Compound  Symmetry  Case  Functional  DOS near EF (about ±0.2 eV) [states/eV per atom]
Mg6HgSn  P4/mmm  -  LDA  0.421
TaNbTi2Si4  Pmmm  at 2.5 GPa  GGA-PBEsol  0.541